Computed values

transition-state theory on rev-vdW-DF2//r2SCAN+rVV10 gives the reaction O-H* + Mo(PhEt)2 → O-Mo(PhEt)(PhEt·H)* (Mo(PhEt)2 = bis(ethylbenzene)molybdenum) at a full inhibitor layer of bis(dimethylamino)dimethylsilane (bound by SiMe2(NMe2)2 + H* → SiC4H12N* + C2H7N; 2.1 per nm²) on amorphous SiO2 film surface with an areal OH density of 4.1/nm² (1.45 nm² supercell, gas pressure 10 Pa) (remark: not checked against measurements; one patch of a glass that a learned potential made; the product can fall back, so it assumes a further step that takes 1 s; the slab has a lower form; with estimated vibrations) a log10 of the site-normalized net reaction rate in s⁻¹ at 150 °C, with competing channels neglected of -27.5, a log10 of the site-normalized net reaction rate in s⁻¹ at 250 °C, with competing channels neglected of -25.2 and a log10 of the site-normalized net reaction rate in s⁻¹ at 350 °C, with competing channels neglected of -23.7.